Simulation summary

Task: estimate the MACE-MPA-0 (machine-learned potential) result for Ta-site Y in rock-salt tantalum monocarbide (Fm-3m) (1 of 16 replaced).
Answer: substitution energy 0.62 eV

Task: estimate the rVV10 result for monoclinic PoHgSe2 (C2/m).
Answer: formation energy -0.11 eV atom⁻¹

Q: What does HISS give for a (001) surface slab of Ir2In5 (approximately 11 Å thick, with La on the outermost In sites)?
A: The electron work function is 4.09 eV.

Q: What does HISS give for rhombohedral BaPd2Al (R-3m)?
A: The density of states within about 0.4 eV of the Fermi energy is 0.394 states/eV per atom.

Task: estimate the HSE06 result for monoclinic Li2RaGeTeSe3 (Cm).
Answer: formation energy -1.19 eV atom⁻¹

Task: estimate the PBEsol result for Ti2VIr3 (P4/mmm).
Answer: bulk elastic modulus 265 GPa

Task: estimate the r²SCAN result for Ti-site Mo (6-fold site) in orthorhombic Ti3Fe4P4 (Immm) (1 of 9 replaced).
Answer: density of states within about 0.4 eV of the Fermi energy 0.607 states/eV per atom

Q: What does HSE06 give for Al substituting for Ga in PtPdAgGa (P4mm) (1 in 8)?
A: The density of states within about 0.4 eV of the Fermi energy is 0.207 states/eV per atom.

Task: estimate the rMS-RPBEl result for Ge substituting for Sb (site 2 of 2) in In2PSb (P1) (1 in 9) (remark: doubtful: it includes the strain energy of another functional's geometry).
Answer: substitution energy 0.84 eV

Q: What does HSE12s give for a (11-20)-oriented rhombohedral Ag3Cu2Al3 surface (R3m) (7.1 Å thick layer) (remark: doubtful)?
A: The density of states within about 0.2 eV of the Fermi energy is 0.267 states/eV per atom.

Task: estimate the HSE06 result for a 2D form of orthorhombic WSnS4 (Pmmn) (3-layer stack).
Answer: calculated bandgap energy 0.00 eV

Q: What does r²SCAN give for the (100) surface of TaFeSi (Pnma) (6.1 Å film)?
A: The magnetization M is 0.78 μB per atom.

Task: estimate the r²SCAN result for Ag-site Au in hexagonal Zr5AgSn3 (P6_3/mcm) (1 of 4 replaced).
Answer: substitution energy -0.93 eV

Q: What does PBEsol give for orthorhombic ScZnSn (Pnma)?
A: The θD^el is 289.9 K.

Task: estimate the r²SCAN result for TlSe-type InGaTe2 (I4/mcm).
Answer: cell volume per atom 30.9 Å³/atom

Task: estimate the PBEsol result for a (001)-oriented orthorhombic Rh2Sn surface (Pnma) (16.0 Å thick layer).
Answer: electron work function 4.65 eV

Task: estimate the PBEsol result for a (10-11)-oriented ilmenite-type magnesium metagermanate surface (4.1 Å thick layer).
Answer: electron affinity χ 2.60 eV

Task: estimate the PBEsol result for monoclinic LuScTa2O8 (P2).
Answer: total (electronic + ionic) dielectric constant 21.8

Q: What does r²SCAN+SOC give for Sc6PdSi2 (P-62m)?
A: The density of states within about 0.2 eV of the Fermi energy is 1.427 states/eV per atom.

Task: estimate the r²SCAN result for a (110)-oriented orthorhombic PbSn2S2Se surface (Cmc2_1) (11.3 Å thick layer) (remark: doubtful: the cell's symmetry or starting geometry may have kept it from a lower structure).
Answer: surface energy γ 0.07 J/m²

Q: What does rVV10 give for Ga-site Zn (site 2 of 4) in trigonal Ga4Al4TeSe7 (P3m1) (1 of 16 replaced) (remark: doubtful: the moment doesn't fit the electron count, so bands are partly filled on this k-mesh)?
A: The net μ_spin per cell is 0.640 μB and the max. atomic spin moment ms is 0.039 μB.

Q: What does PBEsol give for a (11-20)-oriented rhombohedral Sn2AsTe surface (R3m) (6.1 Å thick layer)?
A: The electron work function is 4.59 eV.

Task: estimate the PBEsol result for a neutral H interstitial in PdAu14In (Amm2) (32-atom cell, from the pure elements).
Answer: E_f 0.47 eV

Task: estimate the r²SCAN result for a neutral O vacancy (site 3 of 4) in triclinic MgMnVP2O8F2 (P-1) (30-atom supercell).
Answer: calculated widest gap in the density of states around EF 0.511 eV and calculated energy separation between the highest filled and lowest empty states 0.017 eV

Q: What does PBEsol give for Bi-site Sn in monoclinic Cs3Bi2 (C2/c) (25% Sn doping)?
A: The density of states within about 0.4 eV of the Fermi energy is 0.808 states/eV per atom.

Task: estimate the PET-OMat-S+D3(BJ) (machine-learned potential) result for monoclinic ordered As2Te1.5S1.5 (Cm).
Answer: bulk elastic modulus 35 GPa

Q: What does LDA give for tetragonal NbF4 (niobium tetrafluoride) (I4/mmm) (remark: doubtful: the average over energy may be far from the value at the Fermi level itself, and can even change the other way)?
A: The density of states within about 0.2 eV of the Fermi energy is 0.669 states/eV per atom.

Task: estimate the r²SCAN result for a (100)-oriented tetragonal SrVCoP2 surface (I-4m2) (3.8 Å thick layer).
Answer: calculated bandgap energy 0.00 eV

Task: estimate the PBEsol result for O-site F (next to 6 Ba) in rhombohedral Ba3NiO4 (R-3c) (1 of 16 replaced).
Answer: net μ_spin per cell 7 μB and max. atomic spin moment ms 1.168 μB

Task: estimate the HSE06 result for hexagonal AuAg5 (P-62m).
Answer: density of states within about 0.4 eV of the Fermi energy 0.247 states/eV per atom

Q: What does SCAN+rVV10 give for a (010)-oriented orthorhombic Ca2LaIr surface (Pnma) (9.6 Å thick layer)?
A: The density of states within about 0.2 eV of the Fermi energy is 0.905 states/eV per atom.

Task: estimate the r²SCAN result for a (100)-oriented monoclinic Ca2Au2Al surface (C2/c) (14.8 Å thick layer).
Answer: electron work function 2.67 eV